Simulation summary

DFT (PBE) gives K₅NBr₂ (space group P4/mmm, no. 123) (0.5 GPa) a cell parameter a of 4.788 Å, a c-axis length of 11.64 Å, a ρ of 2.299 g/cm^3, a mean distance to the closest neighbouring atom of 3.122 Å, a shortest K–neighbor distance in the first coordination shell of 2.879 Å and a largest K–ligand distance in the first coordination shell of 3.865 Å.